According to GFN1-xTB (tight binding), Al5P4As (Imm2) (-1% uniaxial strain along [100]) has a strain-induced change in total energy of 0.666 meV per atom and an axial stress under uniaxial loading (tensile positive) of -1.008 GPa.
At the PBE level, MgHgZnTe3 (P3m1) (-1.5% biaxial strain in the (0001) plane) shows a strain-induced change in total energy of 3.353 meV per atom and a mean in-plane normal stress in the tension-positive convention of -1.058 GPa.
At the CHGNet 0.3.0 (machine-learned potential) level, Ti2Sn3O10 (Cmmm) (+3% shear strain between [001] and [010]) shows a strain-induced change in total energy of 1.879 meV per atom and a shearing stress of 1.724 GPa.
At the GFN1-xTB (tight binding) level, WMo3S4Se4 (P3m1) (uniaxial strain ε = -1.5% along [11-20]) (remark: doubtful: it relaxed to a cell whose proportions differ from the given one's by over 8%) shows a strain-induced change in total energy of 1.963 meV per atom and an axial stress under uniaxial loading (tensile positive) of -2.294 GPa.